Simulation summary

formula & symmetry & system & functional & remark & smallest-magnitude principal value of the ⁶⁷Zn hyperfine tensor [MHz] & principal component of A(⁶⁷Zn) with the second-largest absolute value [MHz] & largest-magnitude principal value of the ⁶⁷Zn hyperfine tensor [MHz] \\
\hline
zincblende gallium arsenide & F-43m & gallium antisite on the arsenic site neighboring substitutional zinc on the gallium site, charge 0, spin 1/2, about Cs symmetry, nucleus: Zn with 3 As at 2.39 to 2.40 Å, part of the defect, 3.13 Å from the atom with the most spin & HSE & probably depends on the cell's size; the isotropic part lacks core polarization & -2.13 & -2.64 & -3.26 \\